Computed values

LDA gives a perovskite-type BaTiO3/CaTiO3 superlattice with (001) interfaces (repeating sequence of 1 then 1 cation planes, unstressed cell) (remark: not checked against measurements) an energy with respect to 0.5 BaTiO3 + 0.5 CaTiO3 in their perovskite phases of 183.1 meV per formula unit.